{"formula": "amorphous SiO2 with 4.1 OH per nm²", "case": "band of the scissor of CH2 bonded to C and N (mixed with the antisymmetric deformation of CH3 bonded to C; 2 modes per cell) at the reacting site after the step O-H* + O-Hf(NEtMe)3* → (O)2Hf(NEtMe)2* + HNEtMe (earlier: Hf(NEtMe)4 binds at O-H and loses NEtMe as HNEtMe), 1.5 nm² cell", "xc": "r2SCAN+rVV10", "remark": "not checked against measurements; one small patch, and a learned potential made the glass; the product may have lower forms", "infrared intensity (per cell, field normal to the surface) [km/mol]": 2.6}
{"formula": "H-covered Si(001)-2×1", "case": "band of the scissor of SiH2 bonded to two Si (2 modes per cell) at the reacting site before the step H* + H* → H2(g) (with both atoms from the first of two neighbouring top atoms that aren't dimerised (SiH-H and SiH-H); each site atom also has an outer H), 2.4 nm² cell", "xc": "r2SCAN+rVV10", "remark": "not checked against measurements; this method's intensities are noisy on Si and Ge, and weak ones by twofold or more", "infrared intensity (per cell, field normal to the surface) [km/mol]": 25}